Simulation summary

r2SCAN-D4//PBE0-D3(BJ) run on gas-phase reaction Ni(dmap)2 → NiH(dmap) + CH3N(CH3)CH2C(CH3)O, dmap: 1-dimethylamino-2-propoxide (remark: not checked against measurements; a ground state's spin is unsure) finished: reaction enthalpy at 298 K = 238.8 kJ/mol
transition-state theory on rev-vdW-DF2//r2SCAN+rVV10 run on Ag(111) with a terrace Cl density of 0.9 per nm², etch step *AgCl + *Cl → AgCl2(g) (the Ag is an adatom, and takes Cl from the terrace), 1.15 nm² surface cell (remark: not checked against measurements; the products lie above the transition state; the saddle may be that of another motion) finished: log10(k/s⁻¹) for barrier crossing at 25 °C = 11.4, log10(k/s⁻¹) for barrier crossing at 250 °C = 11.8, log10(k/s⁻¹) for barrier crossing at 600 °C = 12.1
rev-vdW-DF2 run on elementary step MoO2Br* + * → MoOBr* + O* on Mo(111) finished: TS Mo···O distance (bond cleavage) = 3.49 Å, imaginary frequency of the transition state (magnitude, rigid slab) = 66 cm⁻¹, net atomic Bader charges summed over the adsorbate in the transition state = -1.96 e, ZPE correction to the forward barrier = -0.02 eV
RPBE//rev-vdW-DF2 run on CHNCH adsorbed on Ir(111) (remark: the same calculation in rev-vdW-DF2 missed its lab check) finished: formation energy relative to CH4(g), NH3(g) and H2(g) = 3.88 eV